First-principles data

We ran r²SCAN on interstitial H near the interface of nitrided SiO2 on 4H-SiC(11-20) (d = 3.8 Å from interface 2 into a-SiO2, bonding: 1 N (q = +1), 1 Si (q = -1)) (remark: one site in one model; one charge is only metastable; its depth differs with its charge; the same calculation in HSE06 missed its lab check) and found that its transition level above valence band of 4H-SiC (+1/0) is 3.22 eV.